First-principles data

* Nb on Hf's site in a stack of monoclinic HfO2(010) between Mo(110) electrodes, 2.4 Å from the electrode's outer plane at interface 1, at a site bonded to 1 Mo + 5 O, 9.4×10¹³ per cm²: r2SCAN (remark: one site in one model; includes another atom's leaving its site) number of Bader electrons that the electrode gains from the defect -0.46, length of the Nb atom's shortest bond, to O 2.000 Å, Bader charge of the Nb atom 1.66 e
* elementary reaction TiBr4(ads) + SiCl3(ads) → TiBr3(ads) + SiBrCl3(ads) on the Si/Ti-terminated (131) surface of C54-TiSi2 in the a < b < c setting: optB88-vdW//rev-vdW-DF2 (remark: the same calculation in rev-vdW-DF2 missed its lab check; further bonds break past the saddle; the top lies below the separated reactants or products) activation barrier from the separately adsorbed reactants 0.35 eV
* MgO (Fm-3m), B on Mg's site next to Na on Mg's site, charge 0, atom: O with 1 B at 1.40 Å, 3 Mg at 2.14 to 2.25 Å and 1 Na at 2.24 Å, 1.4 Å from the defect: HSE06 ΔSCF on r2SCAN geometries (remark: such values missed their lab check) core-level O 1s binding-energy shift (relative to the perfect crystal) 1.64 eV
* Ge(100)-(2×1), with one Br on each dimer atom, etch step (*Ge)2(*GeBr)GeBr + H2O(g) + H2O(g) → (*Ge)2(*GeBr)Ge(OH) + HBr(g) + H2O(g) (H2O replacing Br, with a second H2O as the proton's relay), 1.28 nm² cell: r2SCAN+rVV10 (remark: the saddle may be that of another motion) zero-point correction to the activation barrier (from the adsorbed state) -0.03 eV, zero-point correction to the transition-state energy (relative to the separated reactants) 0.11 eV
* gaseous HfCl3(NC4H8), name: trichloro(pyrrolidino)hafnium: binary-encounter-Bethe (BEB) theory on G0W0 levels//ωB97X-D3(BJ) (remark: not checked against measurements) electron-impact ionization rate coefficient (Maxwellian electrons, kT = 2 eV) 5.3e-16 m³/s, electron-impact ionization rate coefficient (Maxwellian electrons, kT = 3 eV) 5e-15 m³/s, electron-impact ionization rate coefficient (Maxwellian electrons, kT = 5 eV) 3.5e-14 m³/s, electron-impact ionization rate coefficient (Maxwellian electrons, kT = 10 eV) 1.9e-13 m³/s
* Pca2₁ HfO2 with 6.25% Ce on the cation sites, (001) film at +3% biaxial strain, one quasi-random Hf30Ce2O64 cell, uniform polarization reversal with oxygen crossing the cation planes, through Pbcm: r2SCAN+rVV10 (remark: not checked against measurements) switching barrier 172.5 meV per formula unit, energy of the reversed state relative to the start, with the dopants left in place -0.1 meV per formula unit, spontaneous polarization (half the charge switched along c) 74.7 μC/cm²
* amorphous In2O3, O atom (bonded to 3 In; 2.92 Å from the defect) at an O vacancy (charge 0; the missing O was bonded to 4 In; nearest metals In at 1.7 Å, In at 2.0 Å, In at 2.3 Å, In at 2.7 Å and In at 3.4 Å): r2SCAN (remark: not checked against measurements; a learned potential made the glass; with the core hole its sign may differ) initial-state O 1s binding-energy shift (relative to its element's mean in the defect-free film) -0.27 eV, initial-state O 1s binding-energy shift (relative to the same atom without the defect) 0.17 eV
* hydroxylated α-Al2O3(0001) termination with 15.3 μ-OH/nm², O atom (in a molecule with no bond to the surface; bonded to C and Si; one of 4 alike) of intact adsorbed Si(OEt)4, coverage 0.73 per nm²: HSE06 ΔSCF on r2SCAN+rVV10 geometries (remark: its lab check passed, but had no case like this) core-level O 1s binding energy (from the vacuum level of the adsorbate-free surface, calibrated to one measured line) 537.00 eV, core-level O 1s binding-energy shift (relative to the substrate's own line) 2.85 eV
* bare Co(0001), ordered monolayer of the thiol C11H22S (R-SH → RS* + ½ H2, R = undec-10-enyl), 3.81 molecules per nm², 1 per cell: rev-vdW-DF2 (remark: this kind of calculation missed its lab check; such changes were mostly too negative) change in work function on coating -1.64 eV
* amorphous Ga-Zn oxide (Ga:Zn = 1:1), Ga atom (bonded to 4 O; 2.72 Å from the defect) at interstitial H (charge -1; as H on metal; nearest metals Ga at 1.5 Å, Zn at 2.1 Å, Ga at 2.7 Å, Zn at 2.9 Å and Ga at 3.1 Å): r2SCAN (remark: not checked against measurements; a learned potential made the glass; usually not the lowest form at this charge; includes a lasting rearrangement of the glass; without the cell's charged background, about 0.2 eV higher per unit of positive charge; with the core hole its sign may differ) initial-state Ga 1s binding-energy shift (relative to its element's mean in the defect-free film) -0.15 eV, initial-state Ga 1s binding-energy shift (relative to the same atom without the defect) 0.04 eV
* InF3(01-12), ligand transfer F* + BCl3 → Cl* + BFCl2, which hands Cl to a top In atom (originally bonded to 6 F), 1.17 nm² cell: RPBE//r2SCAN+rVV10 (remark: not checked against measurements) energy of the most strongly bound state found (relative to the separated reactants) -1.15 eV, reaction energy (from the most strongly bound state found to the separated products) 0.40 eV
* Mg at the coincidence interface of Ir(111) with bcc Ta(110), one solute atom per 0.77 nm², matched at 6:5 surface cells, rotated by 19.5°, Ta strained by 0.8% and -1.3%: r2SCAN (remark: not checked against measurements; an idealized interface, with no sites tried inside the Ta; the conductor would break within itself first) free-surface segregation energy from a substitutional site in bulk Ir (negative if bound) (solute on the Ir fracture surface) -0.80 eV